## rhombohedral CsIrO2 in R-3m
r2SCAN results
ε(0): 11.2

## rhombohedral CCdN2 in R-3m, applied [11-20]–[1-100] shear of +1.2%
r2SCAN+D3(BJ) results
ε(0): 10.7

## MgCdPbZnSe4 in I-4, +2% uniaxial strain along [110], other dimensions held
r2SCAN results
ε(0): 10.5

## triclinic Ag2BGaSSe3 in P1
PBEsol results
remark: doubtful
ε(0): 11.8

## orthorhombic Ba2O5RbTa in Immm
r2SCAN+D3(BJ) results
ε(0): 30.2

## monoclinic AgBa2Cu3O4 in C2/m
PBEsol results
ε(0): 17.1

## hexagonal CsIn2RbSe4 in P-6m2, at the lattice parameters of RbCsSc2Se4
r2SCAN results
ε(0): 12.5

## Rb5CuO2Te in P4/mmm
PBEsol results
remark: doubtful
ε(0): 8.4

## LiAg3TiSe3S in R3m
PBEsol+U results
ε(0): 14.4

## hexagonal InKO2 in P63/mmc, +1% (11-20) biaxial strain
PBEsol results
ε(0): 10.8

## trigonal BrCsO6Ti in P312, at the lattice parameters of CsTiO6I
r2SCAN results
ε(0): 12.5

## monoclinic BaCs2Se4Zn2 in C2/m
PBEsol results
ε(0): 10.8